{"formula": "Al9Sb5Te6", "sg": "Pmm2", "xc": "r²SCAN+rVV10", "volume per atom [A^3/atom]": 33}
{"formula": "Na2Hf3O8", "sg": "P21/m", "xc": "r²SCAN0", "calculated direct band gap [eV]": 5.78, "density [g/cc]": 5.75, "energy relative to competing phases [meV atom⁻¹]": 148}